First-principles data

Experiment gives CsDyCdSe3 (Cmcm) a band gap of 2.57 eV (single crystal, (010) face). According to DD-RSH-CAM, CsDyCdSe3 (Cmcm) (on the r2SCAN+rVV10 structure) (remark: 4f levels left out) has a calculated energy band gap of 3.69 eV.